Calculated properties

Formula & Symmetry & Case & Theory & Remark & Result \\
\hline
AuAl2 & Fm-3m & beryllium replacing gold & PBEsol on r2SCAN geometries & not checked against measurements & dissolution energy of Be with elemental bulk Be and Au as reference states 1.78 eV \\
hexagonal wurtzite-phase CdS, space group P6₃mc (No. 186), with In on 6.25% of the Cd sites (1.2×10^21 cm^-3) & - & periodic dopant array, charge state q = 0, cell fixed to the undoped r2SCAN+rVV10 lattice, no SOC & DFT (r2SCAN) & the same calculation in HSE06 missed its lab check & free-carrier optical mass for light polarised along c (rigid-band host, equal electron concentration) 0.487 m_e; optical effective mass for E ⊥ c (pure host, rigid bands, equal electron count) 0.519 m_e \\
B1 PbSe & - & carbon replacing selenium, under the most favourable growth conditions for the dopant, Δμ_C = 0 eV and Δμ_Se = -1.33 eV relative to the elemental phases & r2SCAN+rVV10 with HSE06 band edges + a hydrogenic model with r2SCAN's band mass & not checked against measurements & formation energy (charge 0, Fermi level at VBM) 4.86 eV; formation energy (charge -1, Fermi level at VBM) 4.86 eV \\
cubic In2O3 (space group Ia-3) in which Sb replaces 1.56% of the In atoms (4.8×10²⁰ cm⁻³) & - & neutral dopants periodically arranged on sites with 6-fold oxygen coordination, undoped lattice constants from r2SCAN, SOC omitted & TASK on r2SCAN geometries & the same calculation in HSE06 missed its lab check & theoretical carrier-induced bandgap shift at matched electron density (undoped host, uniform neutralising background) -0.051 eV; blue shift of the absorption edge of the undoped host at the same electron concentration in jellium 1.086 eV; m*e,opt of the undoped host at matched carrier density with jellium compensation 0.395 m_e; unscreened plasma energy ħω_p of the undoped host at the same electron density in jellium 1.83 eV \\